Calculated properties

According to HSE, Ra$_2$FeWO$_6$ (I4/mmm, No. 139) has a theoretical E$_g$ of 2.37 eV.
At the r²SCAN level, GaZrTe (P4/nmm, No. 129) shows a Te 5s orbital occupancy per atom of 1.7, a centre of gravity of the occupied Te 5s states with respect to the Fermi energy of -11.85 eV, a Te 5p orbital occupancy per atom of 4.3 and a centre of gravity of the occupied Te 5p states with respect to the Fermi energy of -3.56 eV.
According to r²SCAN, Cr$_5$RuRh$_6$ (Immm, No. 71) has a principal EFG component V$_{zz}$ at the Ru site of -1.91 ×10²¹ V/m², a η$_Q$(Ru) of 0.11, a Ru NQCC (absolute value) of 21.3 MHz and a highest NQR transition frequency for Ru of 6.36 MHz.
At the r2SCAN+rVV10 level, NaInGe$_2$Cl$_6$ (C2/c, No. 15) shows a principal EFG component V$_{zz}$ at the Na site of -0.42 ×10²¹ V/m², a η$_Q$(Na) of 0.49, a Na NQCC (absolute value) of 1.05 MHz, a highest NQR transition frequency for Na of 0.548 MHz, a principal EFG component V$_{zz}$ at the In site of 3.94 ×10²¹ V/m² and a η$_Q$(In) of 0.57.
At the r²SCAN level, Co$_7$Ir (Fm$\bar{3}$m, No. 225) shows a C$_{11}$ of 288 GPa, a C$_{12}$ of 172 GPa and a C$_{44}$ of 158 GPa.
At the r²SCAN level, TiNbAlC (P6$_3$mc, No. 186) shows an interband ε$_2$ at 3 eV of 17 and an interband ε$_2$ at 5 eV of 17.
At the HSE level, MoTiBa3O8 (R3m) shows a theoretical smallest direct gap of 4.22 eV and a theoretical electronic band gap E$_g$ with SOC included of 4.15 eV.
At the r2SCAN+rVV10 level, Ba$_2$AgS$_2$I$_2$ (I4/mmm, No. 139) shows an atomic volume of 31.5 Å^3/atom.
At the r2SCAN+rVV10 shifted to the HSE06 gap level, Cs4GeCl6 (R-3c) shows a refractive index in the long-wavelength limit of 1.75, an optical dielectric constant of 3.05, an index of refraction n for 589 nm light of 1.79, a Δn(λ → ∞) of 0.010, a birefringence (λ = 589 nm) of 0.011 and an Abbe number (ν$_d$) of 27.
At the r²SCAN level, YGaAl (C2/m) shows a compression modulus of 81 GPa.
At the r²SCAN level, Sc$_2$MgS (R3m, No. 160) shows a ρ × λ (worst axis) of 29.0 ×10⁻¹⁶ Ω m².
According to r²SCAN, Mg$_4$Au$_3$Zn (P4/mmm, No. 123) has a nearest-neighbour bond length d(Mg–Au) of 2.79 Å and a nearest-neighbour bond length d(Mg–Zn) of 2.84 Å.